Computed values

NiFe(BO3)2 (No. 148)
functional: r²SCAN+U
volume-normalized absorption cross section of a small nanosphere in water (400–700 nm): 9.9 μm²/μm³
volume-normalized absorption cross section of a small nanosphere in water (700–1350 nm): 16 μm²/μm³

Ta2Ru5SiB2 (No. 127)
functional: r²SCAN
volume-normalized absorption cross section of a small nanosphere in water (400–700 nm): 7.3 μm²/μm³
volume-normalized absorption cross section of a small nanosphere in water (700–1350 nm): 2.6 μm²/μm³

ordered ScTe0.5Se0.5 (No. 194)
functional: r²SCAN
volume-normalized absorption cross section of a small nanosphere in water (400–700 nm): 27 μm²/μm³
volume-normalized absorption cross section of a small nanosphere in water (700–1350 nm): 8.8 μm²/μm³

YNiGa (No. 189)
functional: r²SCAN
volume-normalized absorption cross section of a small nanosphere in water (400–700 nm): 15 μm²/μm³
volume-normalized absorption cross section of a small nanosphere in water (700–1350 nm): 6.7 μm²/μm³

ZrNbAl (No. 139)
functional: r²SCAN
volume-normalized absorption cross section of a small nanosphere in water (400–700 nm): 14 μm²/μm³
volume-normalized absorption cross section of a small nanosphere in water (700–1350 nm): 5.7 μm²/μm³

Mg2Sb (P4/nmm)
functional: r²SCAN
volume-normalized absorption cross section of a small nanosphere in water (400–700 nm): 13 μm²/μm³
volume-normalized absorption cross section of a small nanosphere in water (700–1350 nm): 10 μm²/μm³

HoCu4Al8 (I4/mmm)
functional: r²SCAN
volume-normalized absorption cross section of a small nanosphere in water (400–700 nm): 8.9 μm²/μm³
volume-normalized absorption cross section of a small nanosphere in water (700–1350 nm): 3.3 μm²/μm³

NiRuZnGa (No. 47)
functional: r²SCAN
volume-normalized absorption cross section of a small nanosphere in water (400–700 nm): 17 μm²/μm³
volume-normalized absorption cross section of a small nanosphere in water (700–1350 nm): 6.0 μm²/μm³